Computed values

| crystal | space group | system | functional | remark | result | observed |
|---|---|---|---|---|---|---|
| Si2Se | Pmmn | - | optB86b-vdW | - | ΔEf -0.06 eV/atom | - |
| La3 Mg1 N1 | Pm-3m | (100)-oriented surface | the study of adsorption in HSE06+D4 (starting from r²SCAN's structures) | on one of two sides that nearly tie | ΔE_H* (HSE06+D4) -0.98 eV | - |
| K2Sn2O3 | I213 | - | r2SCAN | - | volumetric mass density 4.13 g cm⁻³; energy relative to competing phases -54 meV atom⁻¹; cohesive energy (E_coh) 3.98 eV/atom | K2Sn2O3 (rhombohedral, R-3m): density = 3.98 g/cm³ |
| P2 Te3 | R-3m | - | HSE06+D3 | - | ΔEf 0.18 eV/atom | - |
| Fe1 O6 Sr2 Ta1 | P2_1/c | (001)-oriented surface | r2SCAN | - | ionization potential (IP) 4.00 eV | - |
| Hg3 Zr1 | Pm-3m | (100)-oriented surface | r2SCAN | on (100), next to Zr | adsorption energy ΔE_ads of H2O dissociated into neighboring fragments, calculated with r2SCAN -1.77 eV | - |
| CuAu-I-type platinum manganese | - | - | r2SCAN | - | G 95 GPa; Young's modulus of elasticity 243 GPa | - |
| In7 La24 O48 Y1 | Cm | (021)-oriented surface | r2SCAN | - | surface energy σ 0.80 J/m² | - |